crystal; space group; functional; remark; result
La3AsO6; R-3; DD-RSH-CAM; -; calculated band gap 4.4 eV
YInS2; R-3m; TM; -; volume 25 Å³/atom
Mo2RhAl9; No. 149; vdW-DF-C09; doubtful: it includes the strain energy of another functional's geometry; formation energy -0.3 eV/atom
Nb2Ti2GeSi; P4mm; GGA-PBEsol; -; "elastic constant C33 345.4 GPa; elastic constant C44 90.06 GPa; Poisson's ratio (Hill average) 0.295; longitudinal speed of sound in a polycrystal 6.472 km/s; transverse speed of sound in a polycrystal 3.489 km/s; elastic Debye temperature 463.3 K"
AuCd5; No. 189; r²SCAN; -; lowest optical phonon at the zone centre (negative if imaginary) 53.85 cm⁻¹
SrLaNaSSe2; No. 63; r2SCAN+D3(BJ)-ATM; -; mean electron effective mass 0.62 m_e
SrAc2S2H4; No. 139; GGA-PBEsol; -; "hole mass (harmonic mean over directions) 0.409 m_e; shear modulus (Hill average) 40.21 GPa; Young's modulus (Hill average) 99.15 GPa; elastic constant C11 133.5 GPa; elastic constant C12 46.84 GPa"
Sc4In2AsTe; Cmmm; HSE; -; density of states within about 0.2 eV of the Fermi level 0.556 states/eV per atom